Q: What does r2SCAN give for Al₅CuIrLa in #44 (remark: metallic, and in good metals electrons carry most of the heat)?
A: The Pugh's ductility index (B/G) is 1.71, the speed of longitudinal sound waves is 5.45 km s⁻¹, the transverse sound velocity is 3.13 km s⁻¹, the average sound velocity is 3.47 km s⁻¹, the θ_Debye is 394 K and the κph,min is 0.95 W m⁻¹ K⁻¹.

Q: What does r2SCAN give for Sn₃AgNi₄La₂ in #115?
A: The bare Drude plasma energy is 3.78 eV, the smallest principal value of unscreened ħω_p is 2.82 eV, the energy of the lowest-lying plasmon is 12.79 eV, the plasmonic FOM (−Re ε/Im ε) at 633 nm is 0.21, the solar absorptance of an opaque sample is 44 % and the luminous transmittance T_lum for a 10 nm thin film is 36 %.